{"formula": "additional C adatom on Rh(111) already carrying 4.0 C atoms/nm²", "case": "1.01 nm² of surface per periodic cell", "xc": "rev-vdW-DF2", "shortest bond from adsorbate C to surface Rh [Å]": 1.89}
{"formula": "C2H5/RhAl(110) with mixed Al/Rh termination", "xc": "rev-vdW-DF2", "shortest bond from adsorbate C to surface Rh [Å]": 2.20, "longest C-H bond length within the adsorbate [Å]": 1.11, "C-C bond length within the adsorbate [Å]": 1.52}